First-principles data

(2×1)-reconstructed Si(100) surface with one H per dimer atom, of which 5.1 per nm² are then replaced with I, recoil ejection of I from the surface, kick along the outward normal to the I atom, which has 1 I-Si bond to the surface and is outermost, 1.18 nm² cell at 0 K / HSE06 on r2SCAN geometries (remark: the same calculation in r2SCAN missed its lab check on differences between elements' cohesive energies) / E$_{removal}$ (neutral I to infinite separation, unrelaxed) 2.88 eV